At the r2SCAN+rVV10//rev-vdW-DF2 level, the Co(0001) surface step *Co(acac)2 + *O → *Co(CH3C(O)CHC(CH2)O)(acac) + *OH (acac: acetylacetonate) (remark: this method puts whole depositions too far uphill; its magnetic state may differ from rev-vdW-DF2's) shows a reaction energy (each species adsorbed separately) of -0.24 eV.

According to ωB97M-V//ωB97X-D3(BJ), the gas-phase dissociation MoCl3(NEtMe)⁻ → MoCl3 + NEtMe⁻ (remark: not checked against measurements) has a dissociation energy at 0 K of 4.47 eV.